First-principles data

compound, theory, density of states within about 0.2 eV of the Fermi level [states/eV per atom]
Ti2InN MAX phase, OFR2, 0.531